First-principles data

1. NiPd₆Se₄ in P2₁2₁2: PBEsol with the coupling to phonons γ 16.36 mJ/(mol K²)